Computed values

Q: What does ωB97M-V//r²SCAN+rVV10 give for the reaction O-H* + Hf(NMe2)4 → O-Hf(NMe2)3* + HNMe2 (Hf(NMe2)4 = tetrakis(dimethylamido)hafnium) at a full inhibitor layer of benzotriazole (bound by benzotriazole + OH* → C6H4N3* + H2O; 4.2 per nm²) on amorphous HfO<sub>2</sub> surface bearing 6.7 OH groups per nm² (cell footprint 1.19 nm²) (remark: not checked against measurements; a surface atom is drawn up, over an unknown barrier; one patch of a glass that a learned potential made)?
A: The adsorbed-product state energy with respect to the isolated reactants is 1.15 eV and the reaction energy from the separated reactants to the separated products is 1.42 eV.